At the DFT (r2SCAN) level, a Re_Zr center in ordered Hf0.5Zr0.5O2 in P2_1, #4 (atomically ordered alloy) (remark: the spin is unsure) shows a local magnetic moment on the Re atom in charge state -2, within its PAW sphere of 0.93 μ_B.
At the DFT (r2SCAN) level, Re on Sn's site in Zn2SnO4 in P4122 (remark: the spin is unsure) shows a local magnetic moment on the Re atom in charge state 0, within its PAW sphere of 2.52 μ_B.